Within HSE06, N-decorated O vacancy near the interface of amorphous HfO2 on amorphous SiO2 (2.0 Å into the amorphous HfO2 from interface 1) (remark: one site in one model; a nearby site is lower; a lower state of another sort isn't counted; not checked against measurements) is found to have an energy gain on capture of a free N atom (positive if bound) without change of the charge state +1 of 4.13 eV.